an atom of aluminum replacing scandium at the coincidence interface joining the (111) face of Al₃Sc to the (0001) face of titanium (most stable site, one antisite atom per 0.87 nm², matched at 1:4 surface cells, rotated by 0°, Ti strained by -1.6% and -1.6%) was studied in r2SCAN (remark: an idealized interface, with no sites tried inside the Ti), where its shortest Al-Ti bond length at the antisite atom equals 2.81 Å, its nearest-neighbour Al-Al distance of the antisite atom equals 2.85 Å, its Hirshfeld magnetic moment of the Al antisite equals 0.00 Bohr magnetons and its Voronoi volume of the Al antisite equals 16.3 Å3.